Simulation summary

r²SCAN run on monoclinic Ag8ZnAl4 intermetallic [C2/m] finished: field gradient Vzz (Zn) = -1.26 ×10²¹ V/m², field gradient's asymmetry (Zn) = 0.54, quadrupole coupling size (Zn) = 3.71 MHz, highest NQR line (Zn) = 1.06 MHz